When molybdenum at an interstitial site (Mo_i) in 4H-carborundum (4H polytype, charge +2, spin 1, about Cs symmetry, nucleus: C with 4 Si at 1.85 to 2.04 Å and 1 Mo at 2.17 Å, 2.17 Å from the atom with the most spin, mean of 2 alike) is calculated with DD-PBE0 on HSE06 geometries (remark: the ground state is unsure), the ¹³C isotropic hyperfine parameter a_iso is 0.10 MHz, the ¹³C anisotropic hyperfine parameter b (A∥ = a + 2b) is 4.53 MHz and the Voronoi atomic spin population ρ is 0.106 electrons.
We ran hybrid DFT (HSE06) on the sulfur-nitrogen pair (S_C–N_C) in cubic diamond (carbon) (charge 0, spin 1/2, about Cs symmetry, nucleus: C with 3 C at 1.50 to 1.54 Å and 1 S at 1.68 Å, 1.68 Å from the atom with the most spin, mean of 2 alike) (remark: this charge is never the stable one) and found that its ¹³C isotropic hyperfine parameter a_iso is 60.6 MHz, its ¹³C anisotropic hyperfine parameter b (A∥ = a + 2b) is 3.36 MHz, its Voronoi atomic spin population ρ is 0.043 electrons, its PAW-sphere s spin population of the atom is 0.007 electrons and its N_p↑ − N_p↓ in the atom's PAW sphere is 0.011 electrons.